Computed values

Task: estimate the r2SCAN with HSE06 band edges result for oxygen at the nitrogen position in LiSi₂N₃ (Cmc2₁) (site 4a at 0 0.23 0.57, in the growth that favours it most).
Answer: defect formation energy with EF halfway between the VBM and CBM 0.68 eV

Q: What does r2SCAN+U give for a neutral O vacancy in pyroxmangite (MnSiO3) (P-1) (site 2i at 0.28 0.62 0.13, O-rich)?
A: The defect formation enthalpy ΔHf is 5.45 eV.

Task: estimate the r2SCAN+rVV10 result for the (001) C₁₂H₂₄MgO₂ surface (P1̄) (outermost layer H, subsurface H, H₂C, 3 H, C, H, H₂C, H, C, H₂C, C, O, MgO, HC, H₂C₂ and 2 H, from the bulk band edges).
Answer: CBM depth below vacuum 0.27 eV

Task: estimate the HSE06 hybrid DFT result for Be on Ga's site in wurtzite GaN (P63mc).
Answer: (-1/0) level relative to the valence band maximum 0.41 eV and (-1/0) level's depth below the conduction band minimum 2.79 eV
Measurements on GaN (P63mc) find a defect level above the valence band of 0.15 eV (for Be, acceptor activation energy). Measurements on GaN (wurtzite, P63mc) find a defect level above the valence band of 250 meV, or 0.25 eV (for Be, acceptor, Ga site).

Q: What does r2SCAN meta-GGA give for a neutral Sn vacancy in BeCdSn2P4 (I-4) (site 2d at 0 0.5 0.75, Sn-rich) (remark: ends as P on Sn's site beside a vacancy of P)?
A: The defect formation enthalpy ΔHf is 1.74 eV.

Q: What does r2SCAN+rVV10 with HSE06 band edges give for cerium at the hafnium position in hafnium disulphide (HfS₂) (P6₃/mmc) (in the growth that favours it most)?
A: The charge-state 0 formation energy (EF at the VB maximum) is 1.22 eV and the charge-state -1 formation energy (EF at the VB maximum) is 2.81 eV.

Task: estimate the r2SCAN meta-GGA result for nitrogen at the oxygen position in baddeleyite-type hafnium dioxide (remark: N_O(+5) may not be converged).
Answer: (+4/+5) level relative to the valence band maximum -0.15 eV

Q: What does r2SCAN+rVV10 give for Sb₂Po₂S (R3̄m)?
A: The electron affinity (EA) of a single layer is 4.05 eV, the vertical distance between the top and bottom atoms of a layer is 6.91 Å, the relaxation strain of the exfoliated layer is -0.4 %, the interlayer distance in the bulk crystal is 10.04 Å and the min. interlayer contact length is 3.98 Å.

Q: What does HSE06 hybrid DFT give for aluminum at the zinc position neighboring hydrogen in an interstitial position in zincite (zinc(II) oxide)?
A: The E_bind (positive = bound) for Al_Zn[+1] + Hᵢ[+1] ⇌ (Al_Zn-Hᵢ)[+2] is -0.53 eV.

Task: estimate the HSE06 hybrid DFT result for a sulfur interstitial in Cd₄ZnS₅ (R3m).
Answer: (+1/+2) level relative to the valence band maximum 0.36 eV, (+1/+2) level's depth below the conduction band minimum 1.84 eV, (0/+1) level relative to the valence band maximum 0.53 eV and (0/+1) level's depth below the conduction band minimum 1.67 eV

Task: estimate the HSE06 hybrid DFT result for silicon at the aluminum position in Sr₂GaAlSe₅ (Cmc2₁).
Answer: (0/+1) level relative to the valence band maximum 1.23 eV, (0/+1) level's depth below the conduction band minimum 1.03 eV, (-1/0) level relative to the valence band maximum 1.42 eV and (-1/0) level's depth below the conduction band minimum 0.85 eV

Q: What does r2SCAN meta-GGA give for the (010) double perovskite Sr₂GdSbO₆ surface (outermost layer O, subsurface O and SrO)?
A: The on-site magnetic moment μ of the outermost Gd atoms is 6.74 μB.

Q: What does HSE06 hybrid DFT give for a random alloy of Ba₀.₆₁₉Pb₀.₃₈₁TiO₃ (P4mm)?
A: The calculated E_gap is 3.48 eV.

Q: What does r2SCAN meta-GGA give for a (102) slab of tellurium pentoxide (Te₂O₅) (P2₁) (outermost layer O (out of TeO), subsurface Te (out of TeO), O (out of 3 O), O (out of TeO), Te (out of TeO), 2 O (out of 3 O), O (out of TeO), Te (out of TeO) and 3 O)?
A: The specific surface energy is 0.77 J m-2.

Task: estimate the r2SCAN+U result for the (100) Ca₂V₃O₈ surface (C2/m) (outermost layer Ca, subsurface 4 O, from the bulk band edges).
Answer: CBM depth below vacuum 1.48 eV

Q: What does r2SCAN meta-GGA give for the (310) NiCoCr₄S₈ surface (F4̄3m) (outermost layer a half-occupied layer of S, subsurface Cr (out of NiCoCr₂), a half-occupied layer of S, a half-occupied layer of Cr₂S₄, a half-occupied layer of S, NiCoCr (out of NiCoCr₂), a half-occupied layer of S and Cr₂S₄)?
A: The E_vac − EF is 5.58 eV.